With HSEsol, we obtain for HgZn3S3Te (#156) a computed E_gap of 0.64 eV.

Calculations on TiMo2CrN4 (P3m1) with DFT (r2SCAN) yield a computed E_gap of 0.00 eV.

With HSEsol, we obtain for Sr2CaMgCl8 (Cmmm) a computed E_gap of 6.04 eV.

Calculations on C24H18N6 (#2) (at 1 GPa) with HSEsol yield a computed E_gap of 0.48 eV.

With hybrid DFT (HSE06), we obtain for Cd2Zr3O8 (C2/m) (+1.5% biaxial strain in the (010) plane) a computed E_gap of 4.66 eV.

Calculations on Ca2CrO3Br (#129) with PBEsol+DMFT (remark: not the ground state) yield a computed E_gap of 2.10 eV.

Calculations on Ba4Sn2Sb5 (#10) (fixed Ba4Sn2Bi5 cell) with hybrid DFT (HSE06) yield a computed E_gap of 0.00 eV.

Calculations on CsAgBr2 (#129) with DFT (r2SCAN) yield a computed E_gap of 2.36 eV.

Calculations on Pt5PdS12 (#12) (+1.6% uniaxial deformation along [100]) with HSE06+D3(BJ) yield a computed E_gap of 1.17 eV.

Calculations on BaAg2ZnSb (#44) with mBEEF yield a computed E_gap of 0.00 eV.

Calculations on C2H4FNS (#2) (at 2 GPa) with CAM-B3LYP yield a computed E_gap of 7.00 eV.

Calculations on Ga2In2P3As (#9) with evGW@r2SCAN yield a computed E_gap of 1.49 eV.

With DFT-LDA, we obtain for InAlPSb (#11) (biaxially strained by -2% in the (001) plane) a computed E_gap of 0.00 eV.

With hybrid DFT (HSE06), we obtain for Ti3AlN (#221) a computed E_gap of 0.00 eV.

With DFT (PBEsol), we obtain for Nb5Ir7 (#25) (at 8 GPa) a computed E_gap of 0.00 eV.

Calculations on BiSbTe2Se2 (#8) (at 0.5 GPa) with AK13 yield a computed E_gap of 0.57 eV.